Simulation summary

Q: What does LDA give for NaLaSeS [C2/m] (remark: doubtful)?
A: The electron effective mass is 0.54 m_e.

Task: estimate the vdW-DF3-opt1 result for the calcium magnesium bismuth chloride CaMgBiCl [R-3m, No. 166] (remark: doubtful).
Answer: electron effective mass 0.34 m_e